We ran r²SCAN on NbV2W3 [No. 12] and found that its plasma energy ħω_p is 5.75 eV, its rms electron group velocity at EF is 4.98 ×10⁵ m/s, its ρ0λ product is 8.08 ×10⁻¹⁶ Ω m², its minimum plasma frequency is 5.12 eV, its largest principal value of ωp is 6.69 eV and its electrical resistivity times electron mean free path (ρ·λ) for transport along the best axis is 6.06 ×10⁻¹⁶ Ω m². When Mn3NiIr4 [No. 47] is calculated with r²SCAN, the plasma energy ħω_p is 4.40 eV, the rms electron group velocity at EF is 4.12 ×10⁵ m/s, the ρ0λ product is 11.9 ×10⁻¹⁶ Ω m², the minimum plasma frequency is 3.89 eV, the largest principal value of ωp is 4.95 eV and the electrical resistivity times electron mean free path (ρ·λ) for transport along the best axis is 9.65 ×10⁻¹⁶ Ω m². When Ba2CuAu6In [C2/m] is calculated with r²SCAN, the plasma energy ħω_p is 3.62 eV, the rms electron group velocity at EF is 5.87 ×10⁵ m/s, the ρ0λ product is 23.5 ×10⁻¹⁶ Ω m², the minimum plasma frequency is 2.45 eV, the largest principal value of ωp is 4.18 eV and the electrical resistivity times electron mean free path (ρ·λ) for transport along the best axis is 17.8 ×10⁻¹⁶ Ω m². When Y2AuO4 [No. 139] is calculated with r²SCAN, the plasma energy ħω_p is 4.17 eV, the rms electron group velocity at EF is 12.6 ×10⁵ m/s, the ρ0λ product is 35.5 ×10⁻¹⁶ Ω m², the minimum plasma frequency is 0.02 eV, the largest principal value of ωp is 5.11 eV and the electrical resistivity times electron mean free path (ρ·λ) for transport along the best axis is 23.6 ×10⁻¹⁶ Ω m². When Mg7Zn2Al2 [No. 12] is calculated with r²SCAN, the plasma energy ħω_p is 5.99 eV, the rms electron group velocity at EF is 8.87 ×10⁵ m/s, the ρ0λ product is 12.9 ×10⁻¹⁶ Ω m², the minimum plasma frequency is 5.51 eV, the largest principal value of ωp is 6.44 eV and the electrical resistivity times electron mean free path (ρ·λ) for transport along the best axis is 11.4 ×10⁻¹⁶ Ω m². When Ag5Zn2Al [Pbam] is calculated with r²SCAN, the plasma energy ħω_p is 7.64 eV, the rms electron group velocity at EF is 12.3 ×10⁵ m/s, the ρ0λ product is 10.8 ×10⁻¹⁶ Ω m², the minimum plasma frequency is 7.28 eV, the largest principal value of ωp is 8.09 eV and the electrical resistivity times electron mean free path (ρ·λ) for transport along the best axis is 9.65 ×10⁻¹⁶ Ω m². We ran r²SCAN on RhIr [No. 123] and found that its plasma energy ħω_p is 9.92 eV, its rms electron group velocity at EF is 7.10 ×10⁵ m/s, its ρ0λ product is 3.70 ×10⁻¹⁶ Ω m², its minimum plasma frequency is 9.67 eV, its largest principal value of ωp is 10.04 eV and its electrical resistivity times electron mean free path (ρ·λ) for transport along the best axis is 3.60 ×10⁻¹⁶ Ω m². We ran r²SCAN on MgAu3In5 [No. 15] and found that its plasma energy ħω_p is 5.92 eV, its rms electron group velocity at EF is 10.0 ×10⁵ m/s, its ρ0λ product is 14.9 ×10⁻¹⁶ Ω m², its minimum plasma frequency is 5.81 eV, its largest principal value of ωp is 6.14 eV and its electrical resistivity times electron mean free path (ρ·λ) for transport along the best axis is 14.3 ×10⁻¹⁶ Ω m². We ran r²SCAN on La2Fe3Al9 [No. 15] and found that its plasma energy ħω_p is 2.00 eV, its rms electron group velocity at EF is 2.33 ×10⁵ m/s, its ρ0λ product is 31.9 ×10⁻¹⁶ Ω m², its minimum plasma frequency is 1.62 eV, its largest principal value of ωp is 2.25 eV and its electrical resistivity times electron mean free path (ρ·λ) for transport along the best axis is 27.2 ×10⁻¹⁶ Ω m². When Ti2Ag3 [No. 129] is calculated with r²SCAN, the plasma energy ħω_p is 2.92 eV, the rms electron group velocity at EF is 3.69 ×10⁵ m/s, the ρ0λ product is 21.6 ×10⁻¹⁶ Ω m², the minimum plasma frequency is 1.78 eV, the largest principal value of ωp is 3.34 eV and the electrical resistivity times electron mean free path (ρ·λ) for transport along the best axis is 16.4 ×10⁻¹⁶ Ω m². When Ni2GaSe3 [No. 9] is calculated with r²SCAN, the plasma energy ħω_p is 0.29 eV, the rms electron group velocity at EF is 1.14 ×10⁵ m/s, the ρ0λ product is 719 ×10⁻¹⁶ Ω m², the minimum plasma frequency is 0.24 eV, the largest principal value of ωp is 0.37 eV and the electrical resistivity times electron mean free path (ρ·λ) for transport along the best axis is 480 ×10⁻¹⁶ Ω m². When MgAg6Ga4 [No. 187] is calculated with r²SCAN, the plasma energy ħω_p is 6.57 eV, the rms electron group velocity at EF is 10.2 ×10⁵ m/s, the ρ0λ product is 12.5 ×10⁻¹⁶ Ω m², the minimum plasma frequency is 6.25 eV, the largest principal value of ωp is 6.72 eV and the electrical resistivity times electron mean free path (ρ·λ) for transport along the best axis is 12.3 ×10⁻¹⁶ Ω m².